DFT results

## RhIrSr2Ba2O8 in Amm2
PBEsol results
remark: doubtful: the cell and its end members may not have kept one structure
energy relative to the composition-weighted average of BaSrIrO4 and BaSrRhO4 in their I4mm forms: -6.282 meV per atom